* CsNa2Sb (Fm-3m): AFQMC on the volume (with the RPA's size correction and r2SCAN+rVV10's curve) volume from auxiliary-field quantum Monte Carlo 32.07 Å3/atom, auxiliary-field QMC bulk modulus B 19 GPa
* rhombohedral ordered Ga$_{0.5}$Al$_{0.5}$N (R$\bar{3}$m): AFQMC on the volume (with the RPA's size correction and r2SCAN's curve) volume from auxiliary-field quantum Monte Carlo 8.88 Å3/atom, auxiliary-field QMC bulk modulus B 262 GPa